Calculated properties

a photovoltaic cell's simulation (drift-diffusion, with HSE06's gap and AMSET on r2SCAN's bands) predicts that TiPb₉O₁₁ in P4 has a cell efficiency under the laser at 405 nm of 34.7 %, a fill factor under the laser at 405 nm of 73 %, a short-circuit current per watt under the laser at 405 nm of 273 mA/W and an open-circuit voltage under the laser at 405 nm of 1.73 V.